Simulation summary

Sn4BiAsP (P21/m) was studied in r²SCAN, where its formation energy from the elements equals 0.06 eV atom⁻¹.